Calculated properties

Q: What does LDA give for cubic AlCuFeRu [F-43m, no. 216]?
A: The electronic density of states near the Fermi level (within about 0.2 eV) is 0.878 states/eV per atom, the average electron speed at the Fermi level is 2.804 10⁵ m/s, the spin polarization P close to the Fermi level is -36.93 % and the largest on-site spin moment is 2.077 μB.

Q: What does PBEsol+SOC give for cubic CuPt4U [F-43m, no. 216] (remark: doubtful: the cells may be in different spin or electronic states, so their differences needn't come from the stated change)?
A: The electronic density of states near the Fermi level (within about 0.2 eV) is 1.326 states/eV per atom.

Task: estimate the PBEsol+D3(BJ) result for cubic NbPt3 [Pm-3m, no. 221].
Answer: electronic density of states near the Fermi level (within about 0.2 eV) 1.291 states/eV per atom, average electron speed at the Fermi level 2.647 10⁵ m/s, Hill-averaged shear modulus GH 101.6 GPa, E_VRH 274.3 GPa, c11 417.3 GPa and c12 246.8 GPa

Task: estimate the HSE06 result for monoclinic PPd3Pt [C2/m, no. 12] (+2% biaxial strain in the (001) plane).
Answer: electronic density of states near the Fermi level (within about 0.2 eV) 0.287 states/eV per atom